Computed values

According to PW91, NiTeSe in P3m1 (-1% uniaxial strain along [0001]) has a computed energy gap of 0.0 eV.
At the DFT-LDA level, IrPtGeSi in Pm (+3% biaxial strain in the (001) plane) shows an electronic density of states near the Fermi level (within about 0.2 eV) of 0.196 states/eV per atom.
According to DFT-LDA, AuMnSb in I-4m2 has a formation energy of 0.2 eV atom⁻¹.
According to DFT (PBEsol), ScZnAlO4 in R3m (remark: doubtful) has a hole effective mass mh* harmonically averaged over directions of 1.753 mₑ.
At the WC level, Zn2AsI in R3m (-1% biaxial strain in the (0001) plane) shows a mean atomic volume of 26 A^3/atom.
According to DFT (PBE), Na2Ba6BiSbO12 in R-3 (remark: doubtful: it includes the strain energy of another functional's geometry) has a formation energy of -2.2 eV atom⁻¹.
At the DFT (PBE) level, SnGe in I-4m2 (-0.5% biaxial strain in the (110) plane) shows an a of 5.549 angstrom, a lattice constant c of 3.066 angstrom, a calculated density of 6.733 g/cm^3, an average nearest-neighbour interatomic distance of 2.878 angstrom, a distance from germanium to the closest atom in its first coordination shell of 2.878 angstrom and a longest Ge–neighbour distance in the first coordination sphere of 3.066 angstrom.
At the PET-MAD-S 1.6 (machine-learned potential) level, ordered Ga0.5Al0.5P in P3m1 shows a single-crystal elastic constant C44 of 40.28 GPa.
At the PBE+D3(BJ) level, beta-cristobalite silicon(IV) oxide in Fd-3m (+1.2% uniaxial strain along [001]) shows a strain-induced change in total energy of 0.602 meV/atom and a σ_uniaxial (tensile > 0) of 1.017 GPa.
According to r2SCAN meta-GGA, YScIn2N4 in Pm (+3% biaxial strain in the (001) plane, other dimensions held) has a computed energy gap of 1.3 eV.
At the rSCAN level, Pt2Co21B6 in Fm-3m shows an electronic density of states near the Fermi level (within about 0.4 eV) of 0.948 states/eV per atom, a spin polarisation near the Fermi level of -63.95 % and a maximum local spin moment of 2.022 μ_B.
At the DFT-LDA level, CaF2-type cobalt disilicide (+1.6% biaxial strain in the (110) plane) shows a calculated density of 5.091 g/cm^3, an average nearest-neighbour interatomic distance of 2.293 angstrom, a distance from cobalt to the closest atom in its first coordination shell of 2.293 angstrom, a longest Co–neighbour distance in the first coordination sphere of 2.311 angstrom and a lattice strain perpendicular to the (110) planes of -1.519 %. When unstrained CoSi2 (cubic, Fm-3m) is measured, the density is 4.9 g/cm³ (298 K).